Calculated properties

## TiN(100) (clean surface), tetrakis(dimethylamido)molybdenum adsorbed on a full inhibitor layer of bis(dimethylamino)dimethylsilane (bound by SiMe2(NMe2)2 → SiC4H12N* + C2H6N*; 1.1 per nm²), less one molecule per cell,, cell footprint 1.78 nm²
transition-state theory on r2SCAN+rVV10 results
remark: not checked against measurements; with estimated vibrations
Arrhenius parameter Ea of molecular desorption at 250 °C: 3.20 eV
base-10 logarithm of the Arrhenius A factor for non-dissociative desorption in s⁻¹ at 250 °C: 23.7
log10[k_des,mol (s⁻¹)] at 150 °C: -14.4
log10[k_des,mol (s⁻¹)] at 250 °C: -7.1
log10[k_des,mol (s⁻¹)] at 350 °C: -2.2